a-Si4O5N2, reaction Si-N + HCl → Si-Cl + H-N of one molecule with one Si-N bond, for a single 1.84 Å bond selected for a low-lying final state, target Si attached to 3 O and 1 N, leaving N 3-fold coordinated by Si at 110° and 142° to the bond | r2SCAN on r2SCAN+rVV10 geometries (remark: not checked against measurements; a learned potential made the glass) | reactant complex energy with respect to the isolated molecule and the empty glass 1.93 eV